DFT results

We ran SCAN+rVV10 on Rb2SiGeH6 (Pm) and found that its formation energy from the elements is -0.20 eV per atom.

We ran PBEsol+DMFT on B1 Ti1 (I41/amd) and found that its maximum dynamically screened moment of a d shell in the paramagnetic state is 0.120 μB, its largest equal-time local magnetic moment of any d shell is 1.577 μB and its mass enhancement m*/m is 1.148.

We ran HSE06+BSE on magnesite (MgCO3) (R-3c) (-4.5% strain along the [1-100] axis, no transverse cell relaxation) and found that its binding energy Eb of the lowest-energy direct exciton is 3.272 eV, its lowest bright exciton energy is 5.673 eV and its index of refraction at 589 nm (excitons included) is 1.714. Experiment gives unstrained MgCO3 (magnesite, R-3c) a refractive index of 1.65 (orientation-averaged, visible, relative to air).

When Na3 S1 Se3 Ta1 (Cm) is calculated with DFT (PBEsol), the electron effective mass is 0.98 m_e.